Computed values

When neutral Zn on the Ag site (Zn_Ag) (11-fold site) in Ag6 Sn2 Zn1 (Immm) (27-atom simulation cell, with respect to the elemental phases) is calculated with HSE06 (remark: doubtful: it includes the strain energy of another functional's geometry), the energy of formation is -0.1 eV.
We ran MACE-MPA-0 (machine-learned potential) on neutral Ag on the Si site (Ag_Si) in Ag1 La2 Si2 (P4/mbm) (30-atom simulation cell, with respect to the elemental phases) and found that its energy of formation is 1.2 eV.
We ran MACE-MPA-0 (machine-learned potential) on a neutral Ti vacancy (site 2 of 4) in Ti4Nb3 (P21/m) (28-atom cell, Nb-rich) and found that its energy of formation is 1.7 eV.
We ran r²SCAN on a neutral F vacancy (V_F) in Al1 Ba1 F6 Li1 (P312) (27-atom simulation cell, with respect to the elemental phases) and found that its energy of formation is 7.0 eV.